Pt4CuSn [C2/m], (100) surface, 8.8 Å film; HSE03+SOC; density of states N(E) averaged over approximately E_F ± 0.2 eV: 0.447 states/eV per atom
Sc6GeTe5 [C2/m], (010) surface, 12.2 Å film; HSEsol; density of states N(E) averaged over approximately E_F ± 0.2 eV: 0.491 states/eV per atom
ScCoC₂ (100) surface [P4/nmm, tetragonal], 8.3 Å thick film; LDA; density of states N(E) averaged over approximately E_F ± 0.2 eV: 0.350 states/eV per atom
Hf₃NbC₂Si₂ (112̄0) surface [P3m1, trigonal], 6.4 Å thick film; HSE06; density of states N(E) averaged over approximately E_F ± 0.2 eV: 0.410 states/eV per atom